Q: What does r2SCAN+rVV10 give for a V atom (in C6H14O3V; bonded to 3 O, and to O of the surface) of the adsorbed product of the step O-H* + VO(OiPr)3 → O-VO(OiPr)2* + iPrOH on α-cristobalite SiO2(101) with 4.9 single silanols per nm² (coverage 0.61 per nm²) (remark: the product may have lower forms)?
A: The shortest bond length V-O is 1.59 Å, the longest bond length V-O is 1.77 Å, the bond length V-O (to the surface) is 1.77 Å and the height above the adsorbate-free surface's top heavy atom is 1.3 Å.